transition-state theory on HSE06-D3(BJ)//r2SCAN+rVV10 run on SiO2 (amorphous, dried, strained exposed Si, 1.4 free OH/nm²), reaction [C2H6N]* + MoO2Cl2 → Cl* + [C2H6N]MoO2Cl at a full inhibitor layer of (dimethylamino)trimethylsilane (bound by SiMe3(NMe2) → SiC3H9* + C2H6N*; 0.7 per nm²), 1.45 nm² cell, gas at 10 Pa (remark: not checked against measurements; one patch of a glass that a learned potential made; the slab has a lower form; with estimated vibrations) finished: log10 of the net rate per site in s⁻¹ at 250 °C, ignoring competing reactions = -12.2, log10 of the net rate per site in s⁻¹ at 400 °C, ignoring competing reactions = -9.5, log10 of the net rate per site in s⁻¹ at 550 °C, ignoring competing reactions = -7.8